DFT results

Task: estimate the r²SCAN+rVV10 result for the reaction In(CH3)3(g) → In(CH3)2* + CH3* (dissociative adsorption; In(CH3)2 goes to the As atom and CH3 to the Ga atom) at two top atoms that surface each other across a trough (bare Ga and bare As) on clean GaAs (110) facet (lateral cell area of 1.35 nm²).
Answer: r(In-As), bond formed, in the product geometry 2.70 angstrom and r(C-Ga), bond formed, in the product geometry 2.02 angstrom